Calculated properties

AlGa3P4 in P-4m2, tetragonal, -0.75% equibiaxial strain in (001); r²SCAN; calculated band gap: 1.80 eV
PbCdSn2Se4 in C2/m, -1.5% biaxial strain in the (010) plane; HSE; lattice parameter along the a axis: 13.74 Å; lattice parameter b: 4.298 Å; unit cell dimension c: 7.286 Å; mass density: 6.847 g/cm³; average nearest-neighbour interatomic distance: 2.849 Å; shortest Pb–X distance (X in the first shell): 3.018 Å
Se4TiZr in P2/m, monoclinic, uniaxial ε_[010] = -3%, ε_⊥ = 0; HSE06+D3(BJ); minimum optical phonon frequency ω_min at the Γ point (imaginary modes negative): -83.83 cm⁻¹
BaZrO3 in I4/mcm, -3% biaxial strain in the (001) plane; r²SCAN (remark: doubtful); energy difference ΔE with respect to the unstrained lattice: 26.50 meV atom⁻¹; mean in-plane normal stress in the tension-positive convention: -9.760 GPa
TiV2Mn3 in P4/mmm; r²SCAN (remark: doubtful; without LO-TO splitting); top zone-centre optical mode: 272 cm⁻¹
AgBe4LiNa2Sb4 in C2/m, monoclinic; PET-OMat-S (machine-learned potential); bulk modulus: 37 GPa
RuGe in P6/mmm, on the lattice of FeGe; HISS (remark: without LO-TO splitting); top zone-centre optical mode: 358 cm⁻¹
CoNbRuSi2 in I-4m2, tetragonal, cell parameters taken from NbCoNiSi2; r²SCAN (remark: without LO-TO splitting); top zone-centre optical mode: 598 cm⁻¹